| compound | symmetry | functional | calculated E_gap [eV] |
|---|---|---|---|
| hexagonal CdBaOSe | P63mc | DD-RSH-CAM | 3.15 |